Computed values

Within r²SCAN+rVV10, one Co atom on free-standing monolayer 1T-HfS2 with one S vacancy in the upper face (where it lands from above, in a periodic sheet of 47 atoms) (remark: the spin state depends on the k-mesh) is found to have an ε_HOMO relative to E_vac on the atom's side of -4.97 eV and an E_LUMO vs. vacuum level on the side with the atom of -4.86 eV. The model's 2 N atoms bonded to five Ti and one Ta in the electrode in a stack of TiN(001)/a-Ta2O5/TiN(001) stack with 5.2 extra O atoms per nm² was studied in PBEsol on r²SCAN geometries (remark: atoms' shifts narrowly missed their lab check; one small model of the interface), where its initial-state ⟨ΔE_B⟩ of N 1s referenced to the mean line inside the electrode equals -0.64 eV, its N 1s ΔBE (initial state, min) vs. the electrode-interior average equals -0.68 eV and its max. initial-state N 1s BE shift vs. the mean BE inside the electrode equals -0.60 eV. Within transition-state theory on r²SCAN+rVV10, the reaction HfCl4 → HfCl3* + Cl* at a full inhibitor layer of diethyl sulfide (bound by Et2S → C2H5S* + C2H5*; 2.5 per nm²), less one molecule per cell, on clean (0001) facet of Ru (surface cell area 1.57 nm², p = 10 Pa) (remark: not checked against measurements; an unconfirmed saddle; the product can fall back, so it assumes a further step that takes 1 s; with estimated vibrations) is found to have a log10 of the net rate per site in s⁻¹ at 150 °C, ignoring competing reactions of 1.1, a log10 of the net rate per site in s⁻¹ at 250 °C, ignoring competing reactions of 1.0 and a log10 of the net rate per site in s⁻¹ at 350 °C, ignoring competing reactions of 0.9. Within r²SCAN + a Boltzmann size-effect model, LiRhAl2 [Fm-3m] ((111) single crystal, transport along [10-1], fully diffuse surface scattering (p = 0)) (remark: not checked against measurements; its bulk resistivity comes from a calculation that missed its lab check) is found to have a thin-film resistivity at 295 K and 5 nm thickness of 17.0 μΩ·cm, a thin-film resistivity at 295 K and 10 nm thickness of 12.7 μΩ·cm and a thin-film resistivity at 295 K and 20 nm thickness of 10.5 μΩ·cm. Within LAK on r²SCAN geometries, heavily doped SiGe (F-43m) with 0.926% substitution of Si by B ([B] = 2.2×10²⁰ cm⁻³) (ordered alloy, neutral dopants in a periodic supercell, undoped r2SCAN lattice parameters, without SOC) (remark: the same calculation in HSE06 missed its lab check) is found to have a free-hole optical mass m_opt of 0.306 mₑ and a bare plasma frequency ω_p of 0.989 eV. oxygen incorporated at one Si lattice site 4.4 Å beneath the Si-terminated (112) surface of MoSi2 (tetragonal) (O shifts off the site during geometry optimization) was studied in rev-vdW-DF2, where its height of O relative to the top atomic plane of the clean surface equals -2.68 Å, its displacement Δr of O from its nominal lattice site equals 1.67 Å, its distance from the oxygen atom to its nearest silicon neighbor equals 1.70 Å, its Bader effective charge of O equals -1.39 e and its maximum host-atom displacement equals 0.59 Å. the gas-phase ion-pair formation e⁻ + Si(OMe) → Si⁻ + OCH3⁺ (rearranged) + e⁻ was studied in ωB97M-V//ωB97X-D3(BJ) (remark: not checked against measurements), where its thermodynamic threshold energy at 0 K equals 10.44 eV. Within rev-vdW-DF2//r²SCAN+rVV10, the reaction HfI4 → HfI3* + I* at a full inhibitor layer of butanethiol (bound by BuSH → C4H9* + S* + ½ H2; 2.7 per nm²) on clean (110) facet of W (surface cell area 1.48 nm²) (remark: not checked against measurements; from a constrained structure, not a true saddle; the inhibitors move aside, over an unknown barrier; the top may be a constrained point on the way into the layer) is found to have an E_TS relative to the separated reactants of -0.08 eV and an E_TS(inhibited) − E_TS(uninhibited), each at its best site of 4.62 eV. Si2H6 adsorbed on Si(100)-(2×1):Cl with one Cl per dimer atom (surface cell area 1.18 nm²) was studied in rev-vdW-DF2//r²SCAN+rVV10 (remark: not checked against measurements; a lower, reacted state exists), where its energy of molecular adsorption, with negative values meaning bound equals -0.22 eV. A surface Ir atom (bonded to 9 Ir, and to C of the adsorbate; 0.2 Å above the adsorbate-free surface's top heavy atom; one of 2 alike) beside reacted W(CO)6 (split into C4O4W (on Ir) and 2 × CO (on Ir)) on uncovered (111) face of iridium (θ = 0.98 nm⁻²) was studied in RPBE ΔSCF on r²SCAN+rVV10 geometries (remark: its lab check passed, but had no case like this; other products may be lower), where its iridium 4f7/2 electron binding energy below the Fermi level after calibration against a single experimental peak equals 60.97 eV and its Ir 4f7/2 BE shift from the substrate signal equals 0.16 eV. Within r²SCAN+rVV10//rev-vdW-DF2, the reaction CH* → C* + H* on Si-terminated C49-TiSi2(021) (axes a < c < b) (remark: not checked against measurements) is found to have a ΔE_rxn (species adsorbed separately) of 0.19 eV. An In atom (bonded to 5 O; 3.21 Å from the defect) at interstitial H (charge -1; as H on metal; nearest metals Zn at 1.5 Å, Ga at 2.1 Å, In at 2.6 Å, In at 3.2 Å and Ga at 3.5 Å) in a-InGaZnO (In:Ga:Zn = 2:1:1) was studied in r2SCAN meta-GGA (remark: such values missed their lab check, which had only other elements; a learned potential made the glass; usually not the lowest form at this charge), where its ¹¹⁵In quadrupolar coupling constant C_Q equals -252 MHz and its EFG asymmetry parameter η equals 0.58. An N atom (in C9H22N3, which has no bond to the surface; bonded to H and 2 C; donating an H bond to O) of reacted N,N'-diisopropyl-N'',N''-dimethylguanidine (turned into C9H22N3 (with H from the slab, with no bond to the surface)) on α-cristobalite SiO2(101) with 4.9 single silanols per nm² (coverage 0.61 per nm²) was studied in PBEsol ΔSCF on r²SCAN+rVV10 geometries (remark: not checked against measurements; other products may be lower), where its core-level N 1s binding-energy shift (relative to N bonded to H and 2 C in gaseous Hguan) equals 0.53 eV. Within r²SCAN + Boltzmann transport, bcc Mo(211) with one adsorbed F atom per cell (146 Å² surface cell) (remark: this method missed its lab check) is found to have a diffusivity of surface scattering, 1 - p (0 if perfectly specular) of 0.468, a one surface's contribution to (ρ − ρ_0)d in a thick film, averaged over all current directions of 5.37 μΩ cm nm, a thickness-normalised excess resistivity Δρ·d for one surface of a thick film, current in the [1-1-1] direction of 4.54 μΩ cm nm, a thickness-normalised excess resistivity Δρ·d for one surface of a thick film, current in the [01-1] direction of 6.20 μΩ cm nm, a cross section for diffuse scattering per defect of 12.4 Å² and an added resistivity × thickness versus the clean surface, scaled to one defect per nm² of 1.42 μΩ cm nm. Within HSE06-D3(BJ)//r²SCAN+rVV10, the reaction N-H* + Mo(MeCp)(CO)2(NO) → N-Mo(CO)2(NO)* + MeCpH (Mo(MeCp)(CO)2(NO) = dicarbonyl(methylcyclopentadienyl)(nitrosyl)molybdenum) on a-Si3N4 with 4.3 NH2/nm² and 4.3 NH/nm² (surface cell area 1.16 nm²) (remark: not checked against measurements; its edge-sharing tetrahedra may be unusually reactive; one patch of a glass that a learned potential made; the slab has a lower form) is found to have a ΔE_r for forming the adsorbed products from the non-interacting reactants of 0.10 eV, a ΔE_r for non-interacting reactants going to non-interacting products of 0.53 eV, a reaction energy including product desorption, relative to the separated reactants, with the surface annealed of 0.21 eV and a reaction energy for desorption of the gaseous product of 0.43 eV. Within DD-r²SCAN, N on O's site in monoclinic HfO2 [P21/c] (on the O site with 4 Hf neighbours at a mean 2.20 Å, net spin 1 μB at charge 0 and 0 μB at charge -1, in a metastable form at charge 0) (remark: one charge is never the lowest (negative U); the host also self-traps holes; such values missed their lab check) is found to have a vertical emission energy for radiative hole capture at charge state -1 of 0.80 eV and a vertical valence-band-to-defect transition energy, initial charge 0 of 3.34 eV. A C atom (bonded to 3 H and C; one of 2 alike) of intact adsorbed iPrOH on clean RuAl(110) slab (θ = 1.00 nm⁻²) was studied in r²SCAN ΔSCF on r²SCAN+rVV10 geometries (remark: not checked against measurements), where its core-level C 1s binding-energy shift (relative to C bonded to 3 H and C in gaseous iPrOH, after adding the adsorbate-free surface's work function) equals -1.02 eV, its initial-state part of the C 1s shift (relative to C bonded to 3 H and C in gaseous iPrOH, after adding the adsorbate-free surface's work function) equals 1.41 eV and its final-state (screening) part of the C 1s shift (relative to C bonded to 3 H and C in gaseous iPrOH, after adding the adsorbate-free surface's work function) equals -2.43 eV. Within r2SCAN meta-GGA, an O atom (bonded to 3 In and 1 Ga; to 3 In without the defect; 3.58 Å from the defect) at an O vacancy (charge 0; the missing O was bonded to 2 In and 1 Zn; nearest metals In at 1.6 Å, In at 1.7 Å, Zn at 2.2 Å, Ga at 3.2 Å and Zn at 3.3 Å) in InGaZnO4 in a low-density amorphous state at 5.24 g/cm³ (remark: not checked against measurements; a learned potential made the glass; with the core hole its sign may differ) is found to have an O 1s binding energy shift in the initial-state approximation, relative to the O mean in the pristine film of -0.39 eV and an initial-state O 1s core-level binding energy shift relative to the same atom in the defect-free structure of -0.07 eV. Within RPBE//rev-vdW-DF2, the reaction Rh(cyclo[CCH2CH2CHCHCH2CH2CH])(Cp)* → Rh(Cp)* + cyclo[CCH2CH2CHCHCH2CH2CH]* on Rh(211) (remark: the barrier may be far too high, as the path may not begin at the reactant's lowest pose; only an estimate, as no saddle converged) is found to have a forward activation barrier from the adsorbed reactant of 1.26 eV. Within HSE06 on r²SCAN geometries, an O atom (neighbours Ga at 1.80 Å (which has 3 O), Ga at 1.84 Å (4 O), In at 2.17 Å (6 O); 3.1 Å from the defect) at an O vacancy (charge +1; the missing O was bonded to 1 In and 3 Ga; nearest metals Ga at 1.8 Å, Ga at 1.8 Å, Ga at 2.3 Å, In at 2.8 Å and Ga at 3.1 Å) in amorphous In-Ga mixed oxide with a molar In-to-Ga ratio of 1:2 (remark: a learned potential made the glass; this form is never the stable one in HSE06) is found to have an integrated s spin density within the atom's PAW sphere of 0.005 electrons and a p component of the local spin magnetization in the PAW sphere of 0.033 electrons. Cleavage fracture on a (111) plane decorated with Pd_Cu substitutional defects in Cu [Fm-3m] (1 Pd per 4 primitive in-plane unit cells (planar density 4.52 × 10¹⁴ cm⁻²), electrically neutral cell, fracture plane between layers initially 2.06 Å apart) was studied in r²SCAN+rVV10 on r²SCAN geometries (remark: not checked against measurements), where its W_sep(with Pd) − W_sep(pure) per Pd atom for rigid cleavage equals -0.10 eV, its ideal cleavage strength (rigid separation, estimated at the opening where the r2SCAN stress peaks) equals 23.6 GPa and its relative change in cohesive strength vs. the pure crystal (estimated at the r2SCAN peak-stress separation) equals -1.8 %. Within r²SCAN + Boltzmann transport with a constant mean free path, LaRh3 [R-3m] (structure optimized with r2SCAN) (remark: this method missed its lab check; the bands' parts of the mean Hall coefficient nearly cancel, so unequal scattering could change even its sign) is found to have a weak-field ordinary Hall coefficient at 295 K with the magnetic field along the a axis of 0.257 ×10⁻¹⁰ m³/C, a low-field ordinary R_H (295 K, H ∥ c) of 0.838 ×10⁻¹⁰ m³/C and a direction-averaged initial slope dρ_H/dB of the ordinary Hall resistivity at 295 K (negative if electron-like) of 0.450 ×10⁻¹⁰ m³/C. Within RPBE, molybdenum cluster (n = 4) on a bare TiN(111) substrate with an titanium-terminated surface (lowest-energy isomer identified, without surface reaction) (remark: the same calculation in r2SCAN+rVV10 missed its lab check; the program warned about an electronic state; the slab's magnetism may be an artefact) is found to have an energy gain per atom on clustering of isolated adatoms (positive if clustering is favourable) of 0.89 eV and a binding energy of one atom to the rest of the adsorbed cluster, relative to an isolated adatom (positive if bound) of 1.28 eV. Within DFT (PBEsol), rutile-phase TiO2 containing 1 Mg in place of Ti and 1 vacant O site per 8 formula units (lowest-energy configuration found, (110) film coherently strained to RuO2, space group P1) (remark: not checked against measurements; for one orientation of the dopants) is found to have a lowest Γ-point optical phonon frequency (23-atom cell, no LO-TO splitting) of 46 cm^-1 and an ω_max(Γ) (optical modes, 23-atom cell, no LO-TO splitting) of 845 cm^-1.